NiSi(010) slab with one Mg atom substituted at the Ni site 0.1 Å below its Ni/Si-terminated surface, axes b < a < c / rev-vdW-DF2 (remark: metastable, as a structure with a displaced host atom lies lower) / height of Mg relative to the top atomic plane of the clean surface: 0.65 Å / off-centre displacement of the magnesium atom: 0.76 Å / Mg–Ni nearest-neighbour distance: 2.60 Å / Mg–Si nearest-neighbour distance: 2.66 Å / Bader charge of the magnesium atom: 1.39 e / maximum relaxation distance of any host atom: 0.64 Å
amorphous In-Ga-Zn-O (In:Ga:Zn = 1:3:6), Zn atom (bonded to 4 O; 2.37 Å from the defect) at an O vacancy (charge 0; the missing O was bonded to 1 Ga and 3 Zn; nearest metals Zn at 1.4 Å, Ga at 1.6 Å, Zn at 2.4 Å, Zn at 2.6 Å and Zn at 3.3 Å) / LAK on r2SCAN geometries (remark: such values missed their lab check; a learned potential made the glass; includes a lasting rearrangement of the glass) / ⁶⁷Zn NQCC (C_Q): 15.2 MHz
reaction HfNCl* + H* → HfN* + HCl* on Hf/N-terminated HfN(100) / RPBE//rev-vdW-DF2 (remark: freeing the products takes more than this barrier; the path's real top is probably higher; only an estimate, as no saddle converged; a reactant or product has no intact minimum) / activation energy relative to the separately adsorbed reactants: 2.90 eV
H abstraction from N2H4* to give NH2NH* and H* on Mo(321) bearing 1.2 PhEt per nm², 1.67 nm² cell, PhEt: ethylbenzene / harmonic transition-state theory on rev-vdW-DF2 (remark: this method missed its lab check on clean surfaces' barriers; any barrier to entering the layer is left out) / log10 of the reactive uptake coefficient at 300 °C, excluding site blocking by the layer: 0.0
F–Si(100)(2×1) with one Si–F bond per dimer atom, surface F atom (bonded to Sn of the adsorbate; 0.4 Å above the adsorbate-free surface's top heavy atom) beside reacted Sn(NMe2)4 (split into C6H18FN3Sn (with F from the slab, with no bond to the surface) and C2H6N (on Si)), coverage 0.85 per nm² / r2SCAN+rVV10 (remark: other products may be lower) / surface–adsorbate F–Sn bond length: 2.00 Å
α-cristobalite SiO2(101) with a single-silanol surface concentration of 4.9 × 10¹⁴ cm⁻², reaction O-H* + Ge(OEt)4 → O-Ge(OEt)3* + EtOH (first ligand exchange), 1.63 nm² cell / r2SCAN+rVV10 (remark: not checked against measurements) / reactant Ead (negative for exothermic adsorption): -1.37 eV / net energy change from isolated reactants to isolated products: -0.88 eV / reaction energy at the best site found, after byproduct desorption and relative to the separated reactants: -1.00 eV
amorphous In-Zn mixed oxide with a molar In-to-Zn ratio of 2:1, O atom (of a hydroxyl; neighbours Zn at 1.96 Å (which has 4 O), Zn at 1.97 Å (4 O), In at 2.46 Å (5 O); H at 0.973 Å; 0.97 Å from the defect) at interstitial H (charge -1; as a hydroxyl; nearest metals Zn at 2.3 Å, Zn at 2.4 Å, Zn at 2.7 Å, In at 2.7 Å and In at 3.0 Å) / DFT (r2SCAN) (remark: such values missed their lab check; a learned potential made the glass; it may ionize in a larger cell; metals trap two of the electrons, and in HSE06 such forms are almost never as stable as charge +1) / C_Q(¹⁷O): -6.19 MHz / electric-field-gradient (EFG) asymmetry η: 0.26
gaseous SO2(OH), name: hydroxodioxosulfur / G0W0@ωB97X-D3(BJ)//ωB97X-D3(BJ) (remark: not checked against measurements) / ionisation energy of occupied level 13, counted from the highest, degenerate levels grouped: 22.1 eV / ionisation energy of occupied level 14, counted from the highest, degenerate levels grouped: 22.6 eV / ionisation energy of occupied level 15, counted from the highest, degenerate levels grouped: 32.3 eV / ionisation energy of occupied level 16, counted from the highest, degenerate levels grouped: 33.2 eV / ionisation energy of occupied level 17, counted from the highest, degenerate levels grouped: 35.8 eV